First-principles data

CNC(CH3)NC adsorbed on Ru(0001) by RPBE//rev-vdW-DF2 (remark: the same calculation in rev-vdW-DF2 missed its lab check) => formation energy relative to CH₄(g), NH₃(g) and H₂(g) 6.25 eV
N₂ interstitial in melt-quenched amorphous InGaZnO₄ (quench rate: 3 K/ps), site next to a void, relaxing at q = 0 to an N₂ molecule with no N–metal bonds, Fermi level at the CBM, referenced to gas-phase N₂ by HISS (remark: a learned potential made the glass; not checked against measurements; without dispersion; one site in one model) => formation energy in charge state 0 1.39 eV
N on O's site in amorphous In-Ga-Zn oxide (In:Ga:Zn = 2:3:1), at an O site originally bonded to Ga at 1.81 Å, Ga at 1.87 Å, In at 2.25 Å, Fermi level at the conduction band minimum, against ½N2 and ½O2 by HSE06 (remark: a learned potential made the glass; not checked against measurements, and a related check on crystals missed; a single hole may be bound too weakly; one site in one model) => formation energy in charge state 0 4.71 eV
atomic C on CO-precovered Mo(110) (12.5 CO/nm²), in-plane cell area 1.12 nm² by optB88-vdW//rev-vdW-DF2 (remark: the same calculation in rev-vdW-DF2 missed its lab check on clean surfaces) => E_form using CH₄ gas and H₂ gas as references 2.04 eV, shift in adsorption energy vs. the clean surface (positive if weaker) 1.12 eV
Ti(HCl)(NH)Cl₂(ads) on TiN(100) with N/Ti termination by RPBE//rev-vdW-DF2 (remark: the same calculation in rev-vdW-DF2 missed its lab check; some starts fell apart, so it may be short-lived) => energy of formation from Ti(s), HCl(g), NH₃(g) and H₂(g) -3.72 eV
RhO(cod) adsorbed on Rh(211), cod: 1,5-cyclooctadiene by optB88-vdW//rev-vdW-DF2 (remark: the same calculation in rev-vdW-DF2 missed its lab check) => energy of formation from Rh(s), CH₄(g), H₂O(g) and H₂(g) 6.04 eV
F_i in a-In-Ga-Zn-O (In:Ga:Zn = 5:1:3), fluoride site in the -1 state, cation–F distances 2.23 Å (In), 2.24 Å (Zn), 2.26 Å (In), EF at the CB edge, vs. ½F₂ by HSE06 (remark: a learned potential made the glass; not checked against measurements; one site in one model) => formation energy in charge state -1 -2.83 eV
N on O's site in amorphous In-Ga-Zn oxide (In:Ga:Zn = 3:2:1), at an O site originally bonded to Ga at 1.84 Å, In at 2.08 Å, In at 2.11 Å, Fermi level at the conduction band minimum, against ½N2 and ½O2 by DD-PBE0 (remark: a learned potential made the glass; not checked against measurements, and a related check on crystals missed; a single hole may be bound too weakly; one site in one model) => formation energy in charge state 0 4.62 eV
NiCp adsorbed on Al/Ni-terminated NiAl(110) precovered with 3.7 I per nm², 1.64 nm² cell by RPBE//rev-vdW-DF2 (remark: the same calculation in rev-vdW-DF2 missed its lab check on clean surfaces) => ΔEf (vs. Ni(s), CH₄(g), H₂(g)) 6.18 eV
O-site Cl in amorphous In-Ga mixed oxide ([In]:[Ga] = 1:5), O site with initial bond lengths O–Ga 1.91, 2.06, 2.07 Å and O–In 2.33 Å, Fermi level at the CBM, chemical potentials from ½Cl₂ and ½O₂ by HSE06 (remark: a learned potential made the glass; not checked against measurements; one site in one model; includes a lasting rearrangement of the glass) => formation energy in charge state +1 2.09 eV, formation energy in charge state -1 3.59 eV
SiCl adsorbed on silicon-terminated C54-TiSi₂(111) after deposition of 17.6 at./nm² of silicon, in-plane cell area 1.36 nm² by RPBE//rev-vdW-DF2 (remark: the same calculation in rev-vdW-DF2 missed its lab check on clean surfaces; the surface itself rearranges; the layer rearranges into a lower form than its reference; an adsorbed state may be short-lived; the layer has a lower arrangement that the search missed; the search may have missed a lower arrangement of the layer) => formation energy relative to SiH₄(g), HCl(g) and H₂(g) -0.93 eV, shift in adsorption energy vs. the clean surface (positive if weaker) -0.47 eV
moly disilicide (I4/mmm), neutral Mo vacancy (V_{Mo}), rich limits from the elemental reference phases or the onset of spontaneous vacancy formation, neglecting secondary compound phases by PBEsol on r2SCAN geometries (remark: not checked against measurements; may not be converged with the cell's size) => E_f (Mo-rich) 3.84 eV, E_f (Si-rich) 2.04 eV
AlH(CH₃)₂Br(ads) on Al₃Sc(111) with Al/Sc termination by RPBE//rev-vdW-DF2 (remark: the same calculation in rev-vdW-DF2 missed its lab check; some starts fell apart, so it may be short-lived) => energy of formation from Al(s), HBr(g), CH₄(g) and H₂(g) -0.40 eV
a-In₂O₃:O_i, peroxide dumbbell when relaxed at charge 0, O–In bonds of 2.13/2.21 Å at one end and 2.18/2.28 Å at the other, εF at CBM, vs. ½O₂ by DD-PBE0 (remark: a learned potential made the glass; not checked against measurements, and a related check on crystals missed; a single hole may be bound too weakly; one site in one model) => formation energy in charge state -1 0.54 eV
atomic H on NH-precovered Ir(211) (9.1 NH/nm²), in-plane cell area 1.09 nm² by rev-vdW-DF2 (remark: this method missed its lab check on clean surfaces; the layer rearranges into a higher form than its reference, and a lower one may exist) => E_form (ref. H₂(g)) -0.30 eV, shift in adsorption energy vs. the clean surface (positive if weaker) 0.47 eV
CuO(acac) adsorbed on Cu(111), acac: acetylacetonate by optB88-vdW//rev-vdW-DF2 (remark: the same calculation in rev-vdW-DF2 missed its lab check) => energy of formation from Cu(s), CH₄(g), H₂O(g) and H₂(g) 5.37 eV